Computed values

r²SCAN+rVV10 gives As1 N1 Sr3 in #62 a mean atomic volume of 26.0 Å³/atom.